DFT results

[r2SCAN] PdCo14(110) slab [P42/mnm]: γ_surf = 2.11 J m⁻²
[the study of doping limits (r2SCAN+rVV10, against HSE06's band edges)] SbAsSe3 [Pnma]: n-type Fermi-level pinning position below the conduction band edge = 0.196 eV, EF − EV at the p-type doping limit = 0.00 eV
[r2SCAN+rVV10] MnBr2 [P-3m1]: atomic volume = 26.5 A^3/atom
[r2SCAN] HfMoTc [Cmcm]: net magnetization = 0.00 μB/atom